At the r2SCAN+rVV10, against HSE06's band edges level, Li on Mg's site in AgMg2AlTe4 in I-42m shows a depth of the defect's deepest level from the nearer band edge of 0.41 eV and a dopant acceptor ionization energy EA − EV of 0.41 eV.
At the r2SCAN+rVV10, against HSE06's band edges level, interstitial H in Ga2BiP in I-42d shows a depth of the defect's deepest level from the nearer band edge of 0.25 eV, a donor ionization energy ΔED from the conduction band edge of 0.25 eV, an acceptor ionization energy ΔEA from the valence band edge of 0.30 eV and a defect formation energy of interstitial hydrogen in the +1 charge state for EF at the top of the valence band of 1.53 eV.
According to r2SCAN+rVV10, against HSE06's band edges, interstitial hydrogen (Hᵢ) in Ba₃ScSb₃ in P2₁/c, no. 14 has a depth of the defect's deepest level from the nearer band edge of 0.53 eV, a donor ionization energy ΔED from the conduction band edge of 1.06 eV, an acceptor ionization energy ΔEA from the valence band edge of 0.53 eV and a defect formation energy of interstitial hydrogen in the +1 charge state for EF at the top of the valence band of 0.52 eV.
According to r2SCAN+rVV10, against HSE06's band edges, a phosphorus dopant on a sulfur site (PS) in Ag₂S₃ in Fdd2, no. 43 has a depth of the defect's deepest level from the nearer band edge of 0.43 eV, a donor ionization energy ΔED from the conduction band edge of 1.55 eV, an acceptor ionization energy ΔEA from the valence band edge of 0.43 eV, a classical energy barrier to non-radiative capture at the defect of 1.68 eV and an acceptor PL peak energy of 1.10 eV.
At the r2SCAN+rVV10, against HSE06's band edges level, interstitial hydrogen (Hᵢ) in GeAs₂Se₄ in R3̄m, no. 166 shows a depth of the defect's deepest level from the nearer band edge of 0.31 eV, a donor ionization energy ΔED from the conduction band edge of 0.52 eV, an acceptor ionization energy ΔEA from the valence band edge of 0.31 eV and a defect formation energy of interstitial hydrogen in the +1 charge state for EF at the top of the valence band of 0.71 eV.
According to r2SCAN, against HSE06's band edges, interstitial zinc (Znᵢ) in orthorhombic ZnGeN₂ in Pna2₁, no. 33 has a depth of the defect's deepest level from the nearer band edge of 0.17 eV.
According to r2SCAN+rVV10, against HSE06's band edges, interstitial H in MgSc2Te4 in Fd-3m has a depth of the defect's deepest level from the nearer band edge of 0.39 eV, a donor ionization energy ΔED from the conduction band edge of 0.39 eV, an acceptor ionization energy ΔEA from the valence band edge of 0.75 eV and a defect formation energy of interstitial hydrogen in the +1 charge state for EF at the top of the valence band of 1.16 eV.
At the r2SCAN+rVV10, against HSE06's band edges level, a tellurium dopant on an iodine site (TeI) in Cs₃Bi₂I₆Br₃ in P3̄m1, no. 164 shows a depth of the defect's deepest level from the nearer band edge of 1.24 eV, a donor ionization energy ΔED from the conduction band edge of 1.46 eV and a dopant acceptor ionization energy EA − EV of 1.24 eV.
According to r2SCAN+rVV10, against HSE06's band edges, interstitial hydrogen (Hᵢ) in Ho₂CF₂ in P3̄m1, no. 164 (remark: 4f levels left out) has a depth of the defect's deepest level from the nearer band edge of 0.37 eV, a donor ionization energy ΔED from the conduction band edge of 0.37 eV, an acceptor ionization energy ΔEA from the valence band edge of 1.55 eV and a defect formation energy of interstitial hydrogen in the +1 charge state for EF at the top of the valence band of -0.63 eV.